A substitutional tungsten impurity at the aluminum site in D019 Ti3Al (1 in 6) was studied in r2SCAN, where its length of lattice vector a equals 5.758 Å, its c-axis lattice parameter equals 4.639 Å, its average distance from the impurity site to the 12 nearest atoms equals 2.842 Å and its volumetric strain based on volume per atom equals 0.508 %.